Computed values

| compound | case | theory | remark | CTL (0/-1) relative to the o-HfO2 VBM [eV] | CTL (-1/-2) relative to the o-HfO2 VBM [eV] |
|---|---|---|---|---|---|
| O vacancy near the interface of orthorhombic HfO2(100) on amorphous SiO2 | interface 1, 4.5 Å deep in orthorhombic HfO2, Hf coordination 3 | TASK | one site in one model; a metastable level in HSE06; the same calculation in HSE06 missed its lab check | 5.13 | 4.86 |